## α-quartz SiO2 (space group P3221), As on Si's site next to interstitial H, net spin 1 μB at charge -1 and 0 μB at charge -2, in a metastable form at charge -2
HISS results
remark: it has rearranged away from the named sites; one charge is never the lowest (negative U); the pair isn't bound at some charges; such barriers missed their lab check, and real ones can be far lower
classical electron capture barrier at charge -1 from the configuration coordinate diagram: 0.12 eV
nonradiative electron capture barrier in the Marcus approximation, charge state -1 before capture: 0.10 eV

## β-trisilicon tetranitride (space group P63/m), substitutional P impurity at the N site (P_N), N site, CN = 3 (Si), d_avg = 1.74 Å, M = 1 μB (q = -1), 0 μB (q = -2), metastable at q = -1
DFT-r2SCAN results
remark: one charge is never the lowest (negative U); such barriers missed their lab check, and real ones can be far lower
classical electron capture barrier at charge -1 from the configuration coordinate diagram: 0.17 eV
nonradiative electron capture barrier in the Marcus approximation, charge state -1 before capture: 0.22 eV
Marcus barrier for hole capture in charge state -2: 1.23 eV

## baddeleyite-type hafnium dioxide, defect pair of an O vacancy and a substitutional La impurity at the Hf site (V_O–La_Hf), at the O site with 3 Hf neighbors (average distance 2.08 Å), spin moment 0 μB in the +1 charge state and 1 μB in the 0 charge state
DFT-HSE06 results
remark: the host also self-traps holes; such barriers missed their lab check, and real ones can be far lower
classical hole trapping barrier from configuration-coordinate potential energy curves, defect charge 0 before capture: 2.06 eV
Marcus barrier for hole capture in charge state 0: 1.48 eV

## 4H-carborundum, substitutional S impurity at the Si site (S_Si), at the k site of Si, total magnetic moment 0 μ_B for q = +2 and 1 μ_B for q = +1
DFT-HSE06 results
remark: the same atoms are lower as another defect; the carrier changes its orbital on the way; from an extrapolated curve; such barriers missed their lab check, and real ones can be far lower
classical electron capture barrier at charge +2 from the configuration coordinate diagram: 0.00 eV
nonradiative electron capture barrier in the Marcus approximation, charge state +2 before capture: 0.00 eV
Marcus barrier for hole capture in charge state +1: 0.18 eV

## elemental silicon, substitutional W impurity (W_Si), total spin moment of 2 μB in the 0 charge state and 1 μB in the -1 charge state
DFT-r2SCAN results
remark: one charge would lose its carrier to a band; such barriers missed their lab check, and real ones can be far lower
classical electron capture barrier at charge 0 from the configuration coordinate diagram: 0.04 eV
nonradiative electron capture barrier in the Marcus approximation, charge state 0 before capture: 0.04 eV

## indium gallium zinc oxide (space group P2/m), substitutional Ag impurity at the Ga site (Ag_Ga), ordered cations, spin moment of 1 μB in the +1 charge state and 0 μB in the 0 charge state
DD-r2SCAN results
remark: from an extrapolated curve; such barriers missed their lab check, and real ones can be far lower
classical electron capture barrier at charge +1 from the configuration coordinate diagram: 1.03 eV